intact Si–Si bond close to the SiO2/Si(001) interface, 1.6 Å into the Si from interface 2, at a site bonded to 1 O + 3 Si, Fermi level at the VBM of Si
functional: DFT-r2SCAN
remark: one site in one model; not checked against measurements
formation energy from the neutral site as built (charge 0): 0.00 eV

regular O atom (as a self-trapping site) near the interface of amorphous HfO2 on amorphous SiO2, 0.3 Å into the amorphous HfO2 from interface 1, at a site bonded to 1 Hf + 1 Si, Fermi level at the VBM of amorphous HfO2
functional: DFT-HSE06
remark: one site in one model; not checked against measurements
formation energy from the neutral site as built (charge 0): 0.00 eV

ordinary bond between two Si atoms near the boundary between SiO2 and Si0.5Ge0.5(001) epitaxially strained to Si, 1.6 Å into the Si0.5Ge0.5 from interface 1, at a site bonded to 1 Ge + 1 O + 2 Si, Fermi level at the VBM of Si0.5Ge0.5
functional: HISS
remark: one site in one model; not checked against measurements
formation energy from the neutral site as built (charge +1): 1.30 eV
formation energy from the neutral site as built (charge 0): 0.00 eV

regular O atom (as a self-trapping site) near the interface of SiO2 on Si3N4, 1.7 Å into the amorphous SiO2 from interface 2, at a site bonded to 2 Si, Fermi level at the VBM of amorphous Si3N4
functional: DFT-HSE06
remark: one site in one model; not checked against measurements
formation energy from the neutral site as built (charge 0): 0.00 eV

ordinary bond between two Si atoms near the boundary between SiO2 and Si0.75Ge0.25(001) epitaxially strained to Si, 1.6 Å into the Si0.75Ge0.25 from interface 1, at a site bonded to 1 O + 3 Si, Fermi level at the VBM of Si0.75Ge0.25
functional: DFT-HSE06
remark: one site in one model; not checked against measurements
formation energy from the neutral site as built (charge +2): 1.42 eV
formation energy from the neutral site as built (charge +1): 1.12 eV
formation energy from the neutral site as built (charge 0): 0.00 eV

regular Si atom (as a self-trapping site) near the interface of Si4O5N2 on Si(001), 0.6 Å into the amorphous Si4O5N2 from interface 1, at a site bonded to 1 N + 3 O, Fermi level at the VBM of Si
functional: DFT-HSE06
remark: one site in one model; not checked against measurements
formation energy from the neutral site as built (charge 0): 0.00 eV

regular Ga atom (as a self-trapping site) near the interface of amorphous HfO2 on amorphous InGaZnO4, 6.4 Å into the amorphous InGaZnO4 from interface 1, at a site bonded to 4 O, Fermi level at the VBM of amorphous InGaZnO4
functional: DFT-HSE06
remark: one site in one model; not checked against measurements
formation energy from the neutral site as built (charge 0): 0.00 eV